Calculated properties

formula, system, theory, remark, "binding energy of H (positive for bound) referenced to the H interstitial 7.0 Å deep in 4H-SiC, EF at the valence-band maximum of 4H-SiC [eV]"
a Si vacancy with added H near the interface of SiO2 on the polar faces of 4H-SiC, "0.7 Å into the 4H-SiC from interface 1, the Si face, (0001), of 4H-SiC against SiO2", DFT-HSE06, one site in one model; the defect moves or rebonds away from this site; includes a wider rearrangement of the stack; the passivant doesn't stay bonded at the defect; its depth differs with its charge; not checked against measurements, 1.28